compound; symmetry; case; functional; remark; result
MoSi2; I4/mmm; cleavage through a sheet of Zr on Mo sites in the (001) plane, C11b structure, 2.44 Zr per nm² or 1 per 4 primitive cells of the plane, neutral cell, cut between atomic planes 1.33 Å apart, with Si outermost on both sides; RPBE on rescaled r²SCAN geometries; not checked against measurements; "segregation energy per Zr atom from the bulk to the relaxed fracture surface (negative for an embrittler) -1.56 eV; relative change in relaxed work of separation with respect to the pure crystal -13.8 %; relaxed W_sep (total for the two surfaces) 3.75 J/m²"
CuAu-I ordered InGaAs2; P-4m2; Be on Ga's site next to Te on As's site, In and Ga in alternate (001) planes (the real alloy is mostly random), charge 0, Cs symmetry, local vibrational mode: the 2nd highest of 3; RPBE at r²SCAN's lattice; -; vibrational wavenumber in the harmonic approximation using a cell with 64 sites and a single k point 473 cm-1
second intermediate in the aqueous cleavage of the Si-Si bond of SiF3-SiH2OH (a cluster model of silicon) by water; -; "3 further explicit waters, in pure water, associative path; at this point: with the bond broken and a new group on the center"; ωB97M-V/SMD//B3LYP-D4; -; "net atomic charge of the silicon centre from intrinsic atomic orbitals 2.12 e; charge of the departing Si atom in the intrinsic atomic orbital basis 0.15 e; new-bond Si–O Wiberg index 0.87"
monolayer of MoS2, then modified (S replaced by 2 O: 2.9 per nm²); -; recoil ejection of SO from the surface, single-trajectory MD, 2.449 eV recoil of the whole SO group along the outward surface normal, 2 S-O bonds to the surface, S 0.87 Å below the highest atom, 1.40 nm² cell, 0 K, departing fragment including ligands taken along by the kicked atoms and excluding any that broke off; r²SCAN molecular dynamics; may be off, as the trajectory didn't conserve energy well; "fragment rise at 469.8 fs 3.51 angstrom; fragment rise at 556.8 fs 4.01 angstrom"